[r²SCAN] zinc-blende GaAs (F-43m), Ni migration by the interstitial mechanism, path: the lowest for long-range travel, charge 0 (remark: this method missed its lab check): lowest principal value of the elastic dipole difference, saddle point minus orientation-averaged ground state (positive = expansive) = -2.1 eV, second-largest eigenvalue of the migration dipole tensor P_sad − ⟨Pgs⟩, ground state averaged over its orientations, positive sign for dilation = -1.4 eV, largest eigenvalue of ΔPij = Pij(saddle) − ⟨Pij(ground state)⟩ averaged over orientations (positive for lattice expansion) = 0.9 eV
[r²SCAN] hexagonal lanthanum sesquioxide, gold interstitial migration, path: the lowest for long-range travel within one plane, charge +1 (remark: a rival form or path lies close; not checked against measurements): lowest principal value of the elastic dipole difference, saddle point minus orientation-averaged ground state (positive = expansive) = -5.7 eV, second-largest eigenvalue of the migration dipole tensor P_sad − ⟨Pgs⟩, ground state averaged over its orientations, positive sign for dilation = -4.5 eV, largest eigenvalue of ΔPij = Pij(saddle) − ⟨Pij(ground state)⟩ averaged over orientations (positive for lattice expansion) = -1.7 eV
[HSE] magnesium monoxide, chromium interstitial migration, path: the lowest for long-range travel, charge +1 (remark: the supercell may bias an open shell's anisotropy; not checked against measurements): lowest principal value of the elastic dipole difference, saddle point minus orientation-averaged ground state (positive = expansive) = -16.9 eV, second-largest eigenvalue of the migration dipole tensor P_sad − ⟨Pgs⟩, ground state averaged over its orientations, positive sign for dilation = 6.4 eV, largest eigenvalue of ΔPij = Pij(saddle) − ⟨Pij(ground state)⟩ averaged over orientations (positive for lattice expansion) = 12.2 eV
[HSE] carbon (Fd-3m, cubic), nitrogen–vacancy pair moving on the carbon sublattice, path: the lowest for long-range travel, charge -1 (remark: a change of spin could lower the barrier; a rival form or path lies close; the same calculation in r2SCAN missed its lab check): lowest principal value of the elastic dipole difference, saddle point minus orientation-averaged ground state (positive = expansive) = -21.5 eV, second-largest eigenvalue of the migration dipole tensor P_sad − ⟨Pgs⟩, ground state averaged over its orientations, positive sign for dilation = -10.1 eV, largest eigenvalue of ΔPij = Pij(saddle) − ⟨Pij(ground state)⟩ averaged over orientations (positive for lattice expansion) = 33.0 eV
[GGA-PBEsol] platinum, palladium–vacancy pair moving on the platinum sublattice, path: the lowest for long-range travel (remark: a rival form or path lies close; this method missed its lab check): lowest principal value of the elastic dipole difference, saddle point minus orientation-averaged ground state (positive = expansive) = 0.1 eV, second-largest eigenvalue of the migration dipole tensor P_sad − ⟨Pgs⟩, ground state averaged over its orientations, positive sign for dilation = 2.9 eV, largest eigenvalue of ΔPij = Pij(saddle) − ⟨Pij(ground state)⟩ averaged over orientations (positive for lattice expansion) = 11.6 eV
[HSE] BN (F-43m), P migration by the interstitial mechanism, path: the lowest for long-range travel, charge +1 (remark: a rival form or path lies close; not checked against measurements): lowest principal value of the elastic dipole difference, saddle point minus orientation-averaged ground state (positive = expansive) = -16.5 eV, second-largest eigenvalue of the migration dipole tensor P_sad − ⟨Pgs⟩, ground state averaged over its orientations, positive sign for dilation = 7.7 eV, largest eigenvalue of ΔPij = Pij(saddle) − ⟨Pij(ground state)⟩ averaged over orientations (positive for lattice expansion) = 20.2 eV